Computed values

Crystal	Space group	System	Functional	Remark	Result
CoNi<sub>2</sub>Si<sub>6</sub>	No. 164	-3% biaxial strain in the (0001) plane	GFN1-xTB (tight binding)	doubtful: it relaxed to a cell whose proportions differ from the given one's by over 8%	energy relative to the unstrained structure -5.342 meV per atom; mean in-plane stress σ<sub>∥</sub> (positive = tensile) 2.303 GPa
RhIrO4	Pmn21	+0.75% uniaxial strain along [100]	MACE-MPA-0 (machine-learned potential)	-	energy relative to the unstrained structure 0.664 meV per atom; applied uniaxial stress (σ > 0 for tension) 2.584 GPa
Pd3Bi2Se2	C2/m	+2% biaxial strain in the (100) plane	PET-OMat-S (machine-learned potential)	-	energy relative to the unstrained structure 3.895 meV per atom; mean in-plane stress σ<sub>∥</sub> (positive = tensile) 1.339 GPa
Ga2PSb	P-4m2	+3% biaxial strain in the (001) plane	DFT-r2SCAN	-	energy relative to the unstrained structure 14.39 meV per atom; mean in-plane stress σ<sub>∥</sub> (positive = tensile) 3.093 GPa
TaMo3S7Te	Cm	-1% biaxial strain in the (100) plane	vdW-DF-cx	-	energy relative to the unstrained structure 2.880 meV per atom; mean in-plane stress σ<sub>∥</sub> (positive = tensile) -2.421 GPa
Ag<sub>2</sub>CuSn	No. 6	+2.4% biaxial strain in the (001) plane	DFT-PBEsol	doubtful	energy relative to the unstrained structure 5.792 meV per atom
zinc metasilicate	No. 12	+2% uniaxial strain along [010]	DFT (LDA)	-	energy relative to the unstrained structure 3.608 meV per atom; applied uniaxial stress (σ > 0 for tension) 6.205 GPa
ZrTiSi<sub>2</sub>	No. 31	+2.4% biaxial strain in the (001) plane	PET-OMat-S (machine-learned potential)	-	energy relative to the unstrained structure 16.33 meV per atom; mean in-plane stress σ<sub>∥</sub> (positive = tensile) 6.376 GPa
Ga4P2SbAs	Cm	+2.4% biaxial strain in the (001) plane, other dimensions held	DFT-PBEsol	-	energy relative to the unstrained structure 12.04 meV per atom; mean in-plane stress σ<sub>∥</sub> (positive = tensile) 3.513 GPa
γ-silicon nitride	No. 227	-0.8% biaxial strain in the (110) plane	PET-OMAD-S (machine-learned potential)	-	energy relative to the unstrained structure 2.566 meV per atom; mean in-plane stress σ<sub>∥</sub> (positive = tensile) -6.249 GPa
yttrium lutetium aluminum oxide YLuAl₂O₆	P-3m1, No. 164	-1.2% isotropic strain within the (0001) plane	DFT-PBEsol	-	energy relative to the unstrained structure 2.800 meV per atom; mean in-plane stress σ<sub>∥</sub> (positive = tensile) -3.154 GPa
RbCa<sub>4</sub>AsO<sub>3</sub>	No. 187	-1.6% uniaxial strain along [0001]	DFT-PBE	-	energy relative to the unstrained structure 1.030 meV per atom; applied uniaxial stress (σ > 0 for tension) -0.730 GPa
Ta<sub>2</sub>W<sub>3</sub>Ge<sub>5</sub>Si<sub>5</sub>	No. 8	-2.4% uniaxial strain along [010]	PET-OMAD-S (machine-learned potential)	-	energy relative to the unstrained structure 9.678 meV per atom; applied uniaxial stress (σ > 0 for tension) -9.176 GPa
herzenbergite (tin(II) sulfide)	-	+1.5% biaxial strain in the (100) plane	rev-vdW-DF2	-	energy relative to the unstrained structure 2.678 meV per atom; mean in-plane stress σ<sub>∥</sub> (positive = tensile) 1.181 GPa
Na<sub>2</sub>PtO<sub>3</sub>	No. 70	-1% biaxial strain in the (001) plane	PET-MAD-S 1.6 (machine-learned potential)	-	energy relative to the unstrained structure 1.458 meV per atom; mean in-plane stress σ<sub>∥</sub> (positive = tensile) -2.127 GPa
CdHgZnS<sub>3</sub>	No. 156	-2% biaxial strain in the (0001) plane	PET-MAD-S 1.6 (machine-learned potential)	-	energy relative to the unstrained structure 5.814 meV per atom; mean in-plane stress σ<sub>∥</sub> (positive = tensile) -1.995 GPa